{"compound": "Cd₂Zn₃S₂Se₃", "space_group": "Imm2", "system": "neutral antisite S on the Se sublattice (next to 4 Zn), 30-atom host supercell", "method": "r2SCAN", "mean outward relaxation of the nearest neighbours around the defect [Å]": -0.088, "largest displacement magnitude among host-lattice atoms [Å]": 0.096}
{"compound": "intermetallic TiVRhGa", "space_group": "F4̄3m", "system": "Ag dopant on a Rh site, 1 out of 8", "method": "TASK", "computed largest eigenvalue gap in the neighborhood of the Fermi level [eV]": 0.370, "computed ε(lowest unoccupied) − ε(highest occupied) [eV]": 0.370}
{"compound": "intermetallic IrSn₃Pb", "space_group": "Aem2", "method": "PET-MAD-S 1.6 (machine-learned potential)", "average volume per atom [Å³ per atom]": 24.2}
{"compound": "La6NiSn2", "space_group": "Fm-3m", "system": "(111) surface, 17.6 Å film", "method": "LDA", "remark": "doubtful: it includes the strain energy of another functional's geometry", "surface energy [J/m2]": 0.77}
{"compound": "intermetallic TaRh₃", "system": "thin film exposing the (0001) face, around 11 angstroms thick, outermost rhodium swapped out for copper", "method": "HSE12s", "E_vac − E_F [eV]": 4.41}
{"compound": "NbW₃S₃Se₅", "space_group": "P3m1", "system": "neutral antisite Nb on the W sublattice (site 3 of 3), 36-atom host supercell", "method": "rVV10", "N(E) within ~0.4 eV of E_F [states/eV per atom]": 0.378}
{"compound": "SnSi₃C", "space_group": "Imm2", "method": "r²SCAN+SOC", "N(E) within ~0.2 eV of E_F [states/eV per atom]": 0.058}
{"compound": "intermetallic Ti₆CoGa₂", "space_group": "P6̄2m", "system": "neutral Ti vacancy (13-fold site), 27-atom host supercell", "method": "r²SCAN+rVV10", "N(E) within ~0.4 eV of E_F [states/eV per atom]": 1.003}